{"formula": "Br4IInSn2", "sg": "I4/mcm, No. 140", "xc": "r²SCAN+rVV10", "E_f [eV per atom]": -0.72}
{"formula": "CaCd2Pd2", "sg": "I4/mmm, No. 139", "xc": "r²SCAN", "E_f [eV per atom]": -0.48}
{"formula": "Ba2LaO6V", "sg": "Cmc21, No. 36", "xc": "GGA-PBEsol", "E_f [eV per atom]": -3.02}
{"formula": "B8LuMgNi2", "sg": "Amm2, No. 38", "xc": "r²SCAN", "E_f [eV per atom]": -0.38}
{"formula": "BeMo2Nb", "sg": "P42/mmc, No. 131", "xc": "r²SCAN+rVV10", "E_f [eV per atom]": 0.06}
{"formula": "AuPdTe4", "sg": "P2/m, No. 10", "xc": "r²SCAN+rVV10", "E_f [eV per atom]": -0.21}
{"formula": "La4PaRu2", "sg": "C2/c", "xc": "r²SCAN", "E_f [eV per atom]": -0.37}
{"formula": "CaCdK2P2", "sg": "Ibam, No. 72", "xc": "r²SCAN", "E_f [eV per atom]": -0.74}
{"formula": "ZrZnGaAl", "sg": "Pmmm", "xc": "r²SCAN", "E_f [eV per atom]": -0.52}
{"formula": "CaRh", "sg": "Pnma", "xc": "r²SCAN", "E_f [eV per atom]": -0.31}
{"formula": "tellurium dichloride", "sg": "P21/m, No. 11", "xc": "r²SCAN+D4", "E_f [eV per atom]": -0.56}
{"formula": "AlBaGeH", "sg": "P-3m1, No. 164", "xc": "r²SCAN+rVV10", "E_f [eV per atom]": -0.64}
{"formula": "hexagonal Y2O2S", "sg": "P-3m1", "xc": "rev-vdW-DF2", "E_f [eV per atom]": -3.39}
{"formula": "BaCd2P2", "sg": "P-3m1, No. 164", "xc": "r²SCAN+rVV10", "E_f [eV per atom]": -0.75}
{"formula": "ThYb", "sg": "P4/mmm, No. 123", "xc": "r²SCAN+rVV10", "E_f [eV per atom]": 0.08}
{"formula": "Cl9Cs3GeMn2", "sg": "Amm2, No. 38", "xc": "r²SCAN+rVV10", "E_f [eV per atom]": -1.87}